Computed values

wurtzite-type ZnS with magnesium substituted on 4.17% of the cation sites, fully relaxed, single Zn46Mg2S48 SQS, single domain
functional: PBEsol
remark: not checked against measurements
piezoelectric constant e33: 0.19 C/m²
piezoelectric constant e31: -0.16 C/m²
piezoelectric constant e15: -0.11 C/m²
piezoelectric constant e31,f of a clamped film: -0.22 C/m²

polar orthorhombic (Pca21) HfO2 with Mg on 3.12% of the cation sites and Ta on 6.25% of the cation sites, stress-free, one quasi-random Hf29Ta2MgO64 cell, single domain, axis 1 the long one and 3 along the polarization as counted from fluorite
functional: r2SCAN+rVV10
remark: not checked against measurements
piezoelectric constant e33: -1.41 C/m²
piezoelectric constant e31: -1.72 C/m²
piezoelectric constant e32: -1.47 C/m²
piezoelectric constant e15: -0.26 C/m²
piezoelectric constant e24: 0.63 C/m²